{"compound": "amorphous SiO2 with 4.1 F per nm²", "system": "C atom (bonded to 2 N, and to Si of the surface) of intact adsorbed 1,3-dimethylimidazol-2-ylidene, coverage 0.69 per nm²", "method": "HSE06 ΔSCF on r2SCAN+rVV10 geometries", "remark": "not checked against measurements; one small patch, and a learned potential made the glass; the surface is metastable, as it has a lower form", "core-level C 1s binding-energy shift (relative to C bonded to 2 N in gaseous IMe) [eV]": 2.21}
{"compound": "bare Cu(111) surface", "system": "C atom (in CH2; bonded to 2 H, and to 3 Cu of the surface) of the adsorbed product of the step Me* → CH2* + H* (earlier: Me is adsorbed alone), adsorbed at a surface density of 1.14 × 10¹⁴ per cm²", "method": "RPBE ΔSCF on r2SCAN+rVV10 geometries", "remark": "not checked against measurements; the product may have lower forms", "core-level C 1s binding-energy shift (relative to C bonded to 4 H in gaseous CH4, after adding the adsorbate-free surface's work function) [eV]": -3.52}
{"compound": "bare (1̄11) surface of monoclinic HfO₂", "system": "C atom (in C9H17HfN2; bonded to H, 2 C and Hf; one of 5 alike) of the adsorbed product of the step HfCp(NMe2)3 → Hf(C5H5)(NMe2)2* + NMe2*, adsorbed at a surface density of 0.76 × 10¹⁴ per cm²", "method": "PBEsol ΔSCF on r2SCAN+rVV10 geometries", "remark": "not checked against measurements; the product may have lower forms", "core-level C 1s binding-energy shift (relative to C bonded to H, 2 C and Hf in gaseous HfCp(NMe2)3) [eV]": 0.04}
{"compound": "SiO2 on the polar faces of 4H-SiC (model 4)", "system": "C atom (bonded to 1 C at 1.52 Å and 3 Si at 1.95 Å; 1.5 Å from the defect's centre; 1.3 Å into the 4H-SiC from the interface at the Si face (0001) of 4H-SiC) at a regular C-C bond with added NH (charge +1; spin moment 1 μB; 0.1 Å into the 4H-SiC from the interface at the Si face (0001) of 4H-SiC) in a stack", "method": "r2SCAN ΔSCF on HSE06 geometries", "remark": "atoms' shifts narrowly missed their lab check; one small model of the interface; the mean of any spin-split line; a bond of the stack has broken; the named bond stays whole, and another breaks", "core-level C 1s binding-energy shift (relative to the same atom without the defect) [eV]": 1.00}
{"compound": "bare diamond(100), with symmetric dimers (2×1)", "system": "C atom (bonded to H, N and C) of intact adsorbed pyridine, coverage 0.99 per nm²", "method": "r2SCAN ΔSCF on r2SCAN+rVV10 geometries", "remark": "not checked against measurements", "core-level C 1s binding-energy shift (relative to C bonded to H, N and C in gaseous pyridine) [eV]": -0.32, "initial-state part of the C 1s shift (relative to C bonded to H, N and C in gaseous pyridine) [eV]": 1.01, "final-state (screening) part of the C 1s shift (relative to C bonded to H, N and C in gaseous pyridine) [eV]": -1.33}
{"compound": "monoclinic ZrO₂(1̄11) hydroxylated to 4.5 bridged OH groups/nm²", "system": "C atom (in C9H24HfN3; bonded to 3 H and N; one of 3 alike) of the adsorbed product of the step O-H* + Hf(NEtMe)4 → O-Hf(NEtMe)3* + HNEtMe, adsorbed at a surface density of 0.75 × 10¹⁴ per cm²", "method": "PBEsol ΔSCF on r2SCAN+rVV10 geometries", "remark": "not checked against measurements; the product may have lower forms", "core-level C 1s binding-energy shift (relative to C bonded to 3 H and N in gaseous Hf(NEtMe)4, a mean over 4 such atoms) [eV]": -0.50}
{"compound": "bare (0001) β-Si₃N₄", "system": "C atom (in C4F5; bonded to F and 2 C; one of 2 alike) of reacted octafluorocyclobutane (split into C4F5 (on N and Si) and 3 × F (on Si)), adsorbed at a surface density of 0.67 × 10¹⁴ per cm²", "method": "PBEsol ΔSCF on r2SCAN+rVV10 geometries", "remark": "not checked against measurements; the surface is metastable, as it has a lower form; other products may be lower; less sure, as electrons probably drifted into a level that the hole pulls down", "core-level C 1s binding-energy shift (relative to C bonded to 2 F and 2 C in gaseous C4F8) [eV]": -3.26}
{"compound": "TiN(100) (clean surface)", "system": "C atom (bonded to 2 H, and to N and Ti of the surface) of intact adsorbed CH2, adsorbed at a surface density of 0.86 × 10¹⁴ per cm²", "method": "r2SCAN ΔSCF on r2SCAN+rVV10 geometries", "remark": "not checked against measurements", "core-level C 1s binding-energy shift (relative to C bonded to 4 H in gaseous CH4, after adding the adsorbate-free surface's work function) [eV]": -3.33, "initial-state part of the C 1s shift (relative to C bonded to 4 H in gaseous CH4, after adding the adsorbate-free surface's work function) [eV]": 0.77, "final-state (screening) part of the C 1s shift (relative to C bonded to 4 H in gaseous CH4, after adding the adsorbate-free surface's work function) [eV]": -4.10}